MoP (molybdenum monophosphide) (space group #187), substitutional Fe impurity at the Mo site / DFT (r2SCAN) / q_Bader(Fe): 0.62 e / μ(Fe): 2.29 Bohr magnetons / defect relaxation volume: -2.5 Å3 / shortest iron-phosphorus distance: 2.41 Å
Ta2N (tantalum heminitride) (space group #162), Fe interstitial migration / DFT (r2SCAN) / Q_B(Fe, TS) from Bader charge analysis: -0.87 e / transition-state iron magnetic moment: 1.00 Bohr magnetons / relaxation volume at the saddle point: 12.9 Å3 / minimum Fe-Ta distance at the transition state: 2.06 Å
TaN (tantalum mononitride) (space group #189), interstitial Fe atom / DFT (r2SCAN) / q_Bader(Fe): -0.36 e / μ(Fe): 0 Bohr magnetons / defect relaxation volume: 12.8 Å3 / shortest iron-nitrogen distance: 1.93 Å / shortest iron-tantalum distance: 2.11 Å
WC (space group P-6m2), interstitial Fe / DFT (r2SCAN) / q_Bader(Fe): -0.13 e / μ(Fe): 0.84 Bohr magnetons / defect relaxation volume: 13.6 Å3 / shortest iron-carbon distance: 1.84 Å / shortest iron-tungsten distance: 2.32 Å
AlTiN2 (space group #141), substitutional Fe impurity at the Al site, atomically ordered alloy / DFT (r2SCAN) / q_Bader(Fe): 1.17 e / μ(Fe): 3.22 Bohr magnetons / defect relaxation volume: 1.9 Å3 / shortest iron-nitrogen distance: 2.08 Å
TiB2 (titanium diboride) (space group #191), substitutional Fe impurity at the Ti site / DFT (r2SCAN) / q_Bader(Fe): 0.92 e / μ(Fe): 3.01 Bohr magnetons / defect relaxation volume: -0.8 Å3 / shortest iron-boron distance: 2.37 Å / shortest iron-titanium distance: 3.02 Å
TaB2 (tantalum diboride) (space group #191), vacancy-assisted Fe migration, on the Ta sublattice, in a pair with one Ta vacancy / DFT (r2SCAN) / Q_B(Fe, TS) from Bader charge analysis: 0.30 e / transition-state iron magnetic moment: 1.45 Bohr magnetons / relaxation volume at the saddle point: 0.5 Å3 / minimum Fe-B distance at the transition state: 2.05 Å / minimum Fe-Ta distance at the transition state: 2.53 Å